Simulation summary

Calculations on cubic Mg₃P₂(100)/tetragonal Cu₂ZnGeS₄(001) with r2SCAN+rVV10 yield a work of separation of 0.76 J/m², a shortest distance across of 2.21 Å and an interface dipole of -0.15 eV.
Calculations on orthorhombic Sr₃As₄(010)/cubic SrTiO₃(110) with r2SCAN+rVV10 yield a work of separation of 1.11 J/m², a shortest distance across of 2.28 Å and an interface dipole of -0.39 eV.
Calculations on the hexagonal Si₃N₄(10-10)/trigonal MgBe₂N₂(0001) heterojunction with r2SCAN+rVV10 with HSE06 band edges yield a valence offset (film less substrate) of -0.99 eV and a conduction offset (film less substrate) of -0.63 eV.
With r2SCAN+rVV10, we obtain for trigonal Ta₂C(01-11)/monoclinic NbSb₂(20-1) a work of separation of 2.45 J/m², a shortest distance across of 2.57 Å and a contact potential of -0.28 eV.
With r2SCAN+rVV10 with HSE06 band edges, we obtain for the cubic Cu₃NbS₄(110)/cubic La₂Hf₂O₇(110) heterojunction a valence offset (film less substrate) of 2.23 eV and a conduction offset (film less substrate) of -1.10 eV.
Calculations on amorphous Al0.9Zn0.1O1.45 on 4H-SiC with dielectric-dependent PBE0 (remark: a learned potential made the glass) yield a theoretical insulator gap of 6.820 eV.
Calculations on Cmc21 Si2N2O(110) on F-43m GaP(110) with r2SCAN+rVV10 yield a work of separation of 0.95 J/m², a shortest distance across of 1.76 Å and an interface dipole of 0.23 eV.
Calculations on an Ir₃Cd gate electrode on a-SiO₂ with r2SCAN with HSE06 band edges (remark: a learned potential made the glass; doubtful) yield a hole barrier of 5.21 eV.
With r2SCAN with HSE06 band edges, we obtain for the Zr₅Ge₃/Ge(111) contact an electron barrier of 0.45 eV and a hole barrier of 0.20 eV.
Calculations on Al0.125Ga0.875N/In0.0625Al0.8125Ga0.125N on GaN(0001) with HSE06 + SOC yield an electron barrier from the first layer into the second of 0.647 eV, a theoretical first layer's gap of 3.466 eV and a theoretical second layer's gap of 4.462 eV.
Calculations on Fd-3m C(100) on I-42m Zr3GeO8(001) with r2SCAN+rVV10 with HSE06 band edges yield a valence offset (film less substrate) of 2.87 eV and a conduction offset (film less substrate) of 2.46 eV.
Calculations on MoTe₂ monolayer on a Fe(110) electrode with r2SCAN+rVV10 with HSE06 band edges (remark: this method failed a lab check: a barrier's change between two contacts, against spectra) yield an electron barrier of 0.696 eV and a hole barrier of 0.68 eV.
Calculations on Ge/Si0.625Ge0.375 on Si(001) with HSE06 + SOC yield an electron barrier from the first layer into the second of -0.268 eV, a hole barrier from the first layer into the second of 0.670 eV, a theoretical first layer's gap of 0.455 eV and a theoretical second layer's gap of 0.856 eV.
Calculations on a Hf₃Be gate electrode on a-SiO₂ with r2SCAN with HSE06 band edges (remark: a learned potential made the glass; doubtful) yield a hole barrier of 5.528 eV.
Calculations on C substituting for Si at the C54-TiSi₂(010)/Si(001) interface (1.35 x 10^14 cm^-2) with HSE06 hybrid DFT (remark: another sort of site lies lower; an idealized interface; the same calculation in r2SCAN failed its lab check) yield an electron barrier of 0.46 eV and a hole barrier of 0.69 eV.
With r2SCAN+rVV10, we obtain for the Ir(111)/Ti-terminated 211 MAX-structured Ti₂AlC(0001) interface a spacing of 2.24 Å.